Computed values

Calculations on a Cl atom occupying an O lattice site in bixbyite Y2O3 (charge state 0, total spin 1/2, approximate point group C1) with HSE06 yield a total spin population on the Cl atoms of 0.01 electrons, a total spin population on the O atoms of 0.34 electrons and a total spin population on the Y atoms of 0.65 electrons.
Calculations on a Cl atom occupying an O lattice site next to a Hf atom occupying a Zr lattice site in monoclinic ZrO2 (P21/c, monoclinic) (q = 0, S = 1/2, 3-fold coordinated O site with a mean Zr–O distance of 2.09 Å, approximate C1 symmetry) with DD-PBE0 on HSE06 geometries yield a total spin population on the Cl atoms of 0.01 electrons, a total spin population on the Hf atoms of 0.00 electrons, a total spin population on the O atoms of 0.28 electrons and a total spin population on the Zr atoms of 0.70 electrons.